[HSE] α-lanthanum scandium borate: theoretical energy gap = 6.44 eV
[HSE] FeF2·2H2O [No. 12]: theoretical energy gap = 3.84 eV
[HSE] ScPaBa2As4 [No. 10]: theoretical energy gap = 0.41 eV
[r²SCAN] HgReTi2 [No. 123]: theoretical energy gap = 0.00 eV
[HSE] CeP2O6F2 [P-3m1]: theoretical energy gap = 3.12 eV
[r²SCAN] Rh6ScGe4 [No. 187]: theoretical energy gap = 0.00 eV
[r2SCAN+rVV10] RhBa4I5 [No. 12]: theoretical energy gap = 1.34 eV
[r2SCAN+rVV10] MnRb2GeS4 [No. 70]: theoretical energy gap = 2.14 eV
[HSE] SrBa3Cl4F4 [No. 99]: theoretical energy gap = 6.75 eV
[HSE] Nb2FeS6 [No. 12]: theoretical energy gap = 0.00 eV
[HSE] Hf2SrBaO6 [No. 121]: theoretical energy gap = 5.50 eV
[HSE] ZnFr2F5 [No. 123]: theoretical energy gap = 1.58 eV
[r2SCAN+U] Sr2Cu3O4Br2 [I4/mmm]: theoretical energy gap = 0.80 eV
[HSE] C16H16N2O4 [No. 2]: theoretical energy gap = 3.82 eV
[HSE] Al(SeO4)F [C2/c]: theoretical energy gap = 5.79 eV
[HSE] Gd(SH)2Cl [P21/m]: theoretical energy gap = 3.34 eV
[HSE] Re3Ba4NaO12 [No. 229]: theoretical energy gap = 1.57 eV
[HSE] Au3Rb5Cs2O2 [No. 139]: theoretical energy gap = 1.32 eV
[GW (G₀W₀@r2SCAN)] YSrF5 [No. 15]: theoretical energy gap = 11.57 eV
[r²SCAN] Ti2EuCaN4 [No. 25]: theoretical energy gap = 0.00 eV
[r2SCAN+rVV10] La5As4Te [No. 71]: theoretical energy gap = 0.00 eV
[HSE] Cr2Ra2FrF11 [No. 139]: theoretical energy gap = 5.86 eV
[GW (G₀W₀@r2SCAN)] magnesium tetraphosphide [No. 14]: theoretical energy gap = 1.37 eV
[HSE] TlCaCl3 [Cmcm]: theoretical energy gap = 5.04 eV